Simulation summary

Crystal	Space group	System	Method	Work function [eV]
MoAg	P2_1/m, #11	(010) facet, 6.1 Å thick film	DFT (PBEsol)	4.60